Calculated properties

Formula  Functional  Remark  ΔE of reaction with adsorbates at infinite separation [eV]
reaction AlCpI2* → AlI2* + (Cp)* on Al-terminated D023-ZrAl3(110)  RPBE//rev-vdW-DF2  this method puts whole depositions too far uphill  -0.32